Calculated properties

(001) V₆W₅Mo surface (space group Immm), t_film = 6.4 Å | PBEsol+DMFT | largest long-lived d-shell local moment in the paramagnetic state: 0.347 Bohr magnetons | largest instantaneous d-shell magnetic moment: 1.894 Bohr magnetons | effective mass enhancement: 1.212
Cd₄Sn₄Se₅STe₂ (space group I4mm) | SevenNet-l3i5 (machine-learned potential) | heat of formation: -0.41 eV per atom
Sr2Pd3 (space group C2/c), Ta substituting for Sr, 1 in 12 | DFT-HSE06 | DOS near E_F (about ±0.4 eV): 0.320 states/eV per atom
Ir₂Rh (space group Immm) | DFT (LDA) | DOS near E_F (about ±0.2 eV): 0.991 states/eV per atom | average v_F: 5.552 10⁵ m/s
K₂Pb₂Ge₂O₇ (space group P3̄) | DFT-PBEsol | V/N: 17.6 A^3/atom
MgCdTe2 (space group Pmm2), Bi substituting for Te (site 6 of 6), 16.7% Bi | DFT-HSE06 | computed gap between the highest occupied and lowest unoccupied levels: 0.000 eV
argyrodite Li₆PO₅Br, neutral interstitial O, 52-atom supercell, elemental reference states | DFT-PBEsol (remark: doubtful: the run may have ended in a false, metastable or unconverged electronic or spin state) | defect formation enthalpy ΔH_f: 4.49 eV
(100) Cu₂SnTe₃ surface (space group Imm2), t_film = 6.5 Å | DFT-HSE06 (remark: doubtful: it includes the strain energy of another functional's geometry) | E_surf: 0.36 J m-2
Sr₃Tl₆AsP₅ (space group Cm) | PET-OMAD-S (machine-learned potential) | bulk modulus B: 44 GPa
Sc4PdCu2Ga (space group R-3m), (10-10) surface, 4.0 Å film | HISS | computed E_gap: 0.00 eV
In₈PAs₃Sb₄ (space group Pm), neutral vacant Sb site (site 4 of 4), 32-atom supercell, elemental reference states | MS0 (remark: doubtful: it includes the strain energy of another functional's geometry) | defect formation enthalpy ΔH_f: 2.32 eV
MgPSe₃ (space group R3̄), atomically thin sheet, 1-layer | HSEsol | computed E_gap: 3.01 eV
Na₂NbF₆ (space group P4₂/mnm), substitutional vanadium impurity at the Nb site, sublattice concentration 1/4 | r2SCAN+D3(BJ)-ATM (remark: doubtful: the cell isn't fully relaxed) | substitution energy: -2.24 eV
MgY₄Rh₅ (space group P4/mmm), substitutional Hf impurity at the Y site (14-fold site), sublattice concentration 1/16 | vdW-DF2 (remark: doubtful: it includes the strain energy of another functional's geometry) | substitution energy: 0.06 eV
CaTi2WO8 (space group C2/m), (100) surface, 3.5 Å film | optB86b-vdW | valence band maximum below the vacuum level: 5.14 eV
Co10MoWSi8 (space group I4/mmm) | DFT-r2SCAN (remark: doubtful) | V/N: 10.9 A^3/atom